DFT results

CsCl-type InSb (space group Pm-3m)
functional: GGA-PBEsol
density of states within about 0.2 eV of the Fermi energy: 0.584 states/eV per atom

cubic perovskite SrNbO<sub>3</sub> (space group Pm-3m)
functional: TPSS
remark: doubtful
density of states within about 0.2 eV of the Fermi energy: 0.253 states/eV per atom

VW<sub>2</sub>NbC<sub>4</sub> (space group Pmm2), under 5 GPa
functional: revPBE
density of states within about 0.2 eV of the Fermi energy: 0.663 states/eV per atom

Cr<sub>3</sub>FeSi<sub>4</sub> (space group R3), (0001) biaxial strain, ε = +3.6%
functional: LDA
density of states within about 0.2 eV of the Fermi energy: 1.262 states/eV per atom
maximum atom-resolved spin moment: 0.000 μ_B

Y<sub>2</sub>V<sub>2</sub>O<sub>3</sub>S<sub>3</sub> (space group P-4m2)
functional: PW91
density of states within about 0.2 eV of the Fermi energy: 0.370 states/eV per atom
spin polarization around the Fermi energy: 87.72 %
maximum atom-resolved spin moment: 1.690 μ_B

V<sub>2</sub>MoNiSi<sub>2</sub> (space group R3m)
functional: GGA-PBEsol
density of states within about 0.2 eV of the Fermi energy: 1.080 states/eV per atom

SiC (space group P3m1)
functional: GGA-PBEsol
density of states within about 0.2 eV of the Fermi energy: 0.309 states/eV per atom

NbV<sub>4</sub>Mo (space group F-43m)
functional: GGA-PBE
remark: doubtful
density of states within about 0.2 eV of the Fermi energy: 0.573 states/eV per atom

Cu<sub>2</sub>NF (space group P-4m2), under 5 GPa
functional: SCAN
density of states within about 0.2 eV of the Fermi energy: 0.301 states/eV per atom
mean carrier speed at the Fermi energy: 3.706 10⁵ m/s

CoPdSi<sub>4</sub> (space group P4/mmm)
functional: WC+SOC
density of states within about 0.2 eV of the Fermi energy: 0.216 states/eV per atom

ZrMoS<sub>4</sub> (space group P-6m2), ε<sub>biax</sub> = +3% in the (0001) plane, all other strains zero
functional: rev-vdW-DF2
remark: doubtful
density of states within about 0.2 eV of the Fermi energy: 0.195 states/eV per atom

SrZn2Sb2 (space group P-3m1), at 8 GPa
functional: GGA-PBE
remark: doubtful
density of states within about 0.2 eV of the Fermi energy: 0.046 states/eV per atom